| Crystal | Case | Method | Remark | Result |
|---|---|---|---|---|
| a-In-Ga-O (In:Ga = 1:2) containing an H_i defect | Fermi level at the conduction band minimum, against ½H2 | DD-PBE0 | a learned potential made the glass; the activation energy is too high, to judge by measurements | standard deviation over samples of the lowest formation energy plus long-range migration barrier (charge +1) 0.10 eV |
| oxygen vacancy in amorphous mixed In–Zn oxide, metal ratio In:Zn = 1:5 | Fermi level at the conduction band minimum, against ½O2 | DD-PBE0 | a learned potential made the glass; not checked against measurements | standard deviation over samples of the lowest formation energy plus long-range migration barrier (charge +2) 0.23 eV |
| H_i defect in amorphous In-Ga-Zn oxide, cation ratio In:Ga:Zn = 2:1:1 | Fermi level at the conduction band minimum, against ½H2 | HISS | a learned potential made the glass; the activation energy is too high, to judge by measurements | standard deviation over samples of the lowest formation energy plus long-range migration barrier (charge +1) 0.09 eV |
| oxygen vacancy in amorphous In–Ga–Zn–O (In:Ga:Zn = 4:2:3) | Fermi level at the conduction band minimum, against ½O2 | HSE | a learned potential made the glass; not checked against measurements | standard deviation over samples of the lowest formation energy plus long-range migration barrier (charge +2) 0.19 eV |
| H_i defect in amorphous In-Ga-Zn oxide, cation ratio In:Ga:Zn = 2:2:1 | Fermi level at the conduction band minimum, against ½H2 | HISS | a learned potential made the glass; the activation energy is too high, to judge by measurements | standard deviation over samples of the lowest formation energy plus long-range migration barrier (charge +1) 0.14 eV |
| oxygen vacancy in amorphous In–Ga–Zn–O (In:Ga:Zn = 1:1:2) | Fermi level at the conduction band minimum, against ½O2 | HSE | a learned potential made the glass; not checked against measurements | standard deviation over samples of the lowest formation energy plus long-range migration barrier (charge +2) 0.20 eV |
| interstitial H in amorphous In-Ga-Zn oxide (In:Ga:Zn = 1:2:1) | Fermi level at the conduction band minimum, against ½H2 | HSE | a learned potential made the glass; the activation energy is too high, to judge by measurements | standard deviation over samples of the lowest formation energy plus long-range migration barrier (charge +1) 0.12 eV |
| oxygen vacancy in low-density amorphous InGaZnO₄ (5.53 g/cm³) | Fermi level at the conduction band minimum, against ½O2 | r²SCAN | a learned potential made the glass; not checked against measurements | standard deviation over samples of the lowest formation energy plus long-range migration barrier (charge +2) 0.19 eV |